First-principles data

With r²SCAN+rVV10, we obtain for tetragonal Mn₅S₈ (P4̄, #81) a net spin moment of 0.8 μB per atom.
Calculations on orthorhombic Ti₃Mn₄AlH (Pmmm, #47) with GGA-PBEsol yield a net spin moment of 0.4 μB per atom.
With r²SCAN+U, we obtain for orthorhombic ordered Rb₀.₅Li₀.₅FeO₂ (Pna2₁, #33) a net spin moment of 0.0 μB per atom.
Calculations on Sr2MgIn2N4 (Cm) with r²SCAN yield a net spin moment of 0.0 μB per atom.
With r²SCAN, we obtain for Cu3Au-type ZrPt₃ a net spin moment of 0.0 μB per atom.
With r²SCAN, we obtain for tetragonal FePd₆Au (I4₁/amd, #141) a net spin moment of 0.6 μB per atom.
Calculations on tetragonal GaN (P4₂/mnm, #136) with r²SCAN yield a net spin moment of 0.0 μB per atom.
With r²SCAN, we obtain for orthorhombic LaTiVO₆ (Pna2₁, #33) a net spin moment of 0.0 μB per atom.
With r²SCAN+rVV10, we obtain for tetragonal Al₂SiTe (I4̄2d, #122) a net spin moment of 0.0 μB per atom.
Calculations on orthorhombic Ti₂NbMo (Imm2, #44) with r²SCAN yield a net spin moment of 0.0 μB per atom.
With r²SCAN+U, we obtain for monoclinic Mn₂AlO₂F₃ (Cc, #9) a net spin moment of 0.0 μB per atom.
Calculations on LiMn2F9 (P321) with HSE yield a net spin moment of 0.0 μB per atom.